Calculated properties

formula  symmetry  functional  average volume per atom [A^3/atom]
NZr₂  I4₁/amd  HSE06  16